Simulation summary

Hg3P2Cl2 [P-1, no. 2]
functional: rev-vdW-DF2
calculated energy gap: 0.83 eV

Cd3S2Se [Fdd2, no. 43], Sb-for-Se substitution (Sb_Se), sublattice concentration 1/4
functional: DFT-r2SCAN
remark: doubtful: the moment doesn't fit the electron count, so bands are partly filled on this k-mesh
total spin moment per cell: 0.778 μB
max. atomic spin moment m_s: 0.242 μB

Cd3Zn2SSe4 [R3m], (11-20) surface, 6.2 Å film
functional: DFT-HSE06
surface energy σ: 0.35 J/m^2

ZnCdHg6S4Te2Se2 [Cm, no. 8]
functional: DFT-r2SCAN
mean interatomic distance between cadmium and its 4 nearest neighbouring atoms: 2.651 Å
mean interatomic distance between zinc and its 4 nearest neighbouring atoms: 2.489 Å

strontium vanadium oxide SrV3O7 [Pmmn, no. 59], Sn-for-vanadium substitution (Sn_V) (10-fold site), sublattice concentration 1/12
functional: DFT-HSE06
lattice parameter a: 5.310 Å
lattice constant b: 10.42 Å
c-axis lattice parameter: 5.650 Å
d_avg (doped site to nearest atom): 1.854 Å
relative change in volume per atom: 1.593 %

Fe3Co2Pt4 [C2/m], (100) surface, 7.9 Å film
functional: BLYP
density of states within about 0.2 eV of the Fermi energy: 0.985 states/eV per atom
spin polarization near E_F: -56.77 %
max. atomic spin moment m_s: 3.101 μB

scandium telluride ScTe3, neutral Sc-site vacancy (V_Sc) in a sheet, 32-atom supercell
functional: mBEEF
remark: doubtful
workfunction: 5.23 eV

yttrium scandium phosphide YSc5P6 [C2/m, no. 12], (010)-oriented surface, film thickness 16.9 Å
functional: PET-MAD-S 1.6 (machine-learned potential)
surface energy σ: 1.70 J/m^2